DFT results

| compound | symmetry | system | functional | formation energy for EF in the middle of the band gap [eV] |
|---|---|---|---|---|
| ordered Cd0.5Zn0.5Se | P3m1 | Al(Zn) defect, under the most favorable growth conditions for the defect | r2SCAN+rVV10 with HSE06 band edges | -0.29 |